Formula  Space group  Theory  Result
cubic ordered Mg0.25Cd0.75PtIn  P-43m  r2SCAN  crystal density 10.27 g/cc; mean nearest-neighbor separation 2.748 Å; unit-cell edge length a 6.374 Å; average distance from Mg to its 4 nearest neighbors 2.722 Å; average distance from Cd to its 4 nearest neighbors 2.773 Å
hexagonal Ir3LaGe2  P6/mmm  r2SCAN  crystal density 13.47 g/cc; mean nearest-neighbor separation 2.639 Å; unit-cell edge length a 5.666 Å; c lattice constant 3.815 Å; mean distance d_avg of the 6 nearest atoms from the Ge site 2.513 Å
cubic CaMg3  Fm-3m  PBEsol  crystal density 1.843 g/cc; mean nearest-neighbor separation 3.210 Å; unit-cell edge length a 7.412 Å; mean distance d_avg of the 8 nearest atoms from the Ca site 3.210 Å
orthorhombic GaAl2Ag3Sc3Li3  Imm2  r2SCAN  crystal density 4.993 g/cc; mean nearest-neighbor separation 2.770 Å; unit-cell edge length a 4.555 Å; b lattice parameter 13.67 Å; c lattice constant 6.443 Å; average distance from Al to its 8 nearest neighbors 2.789 Å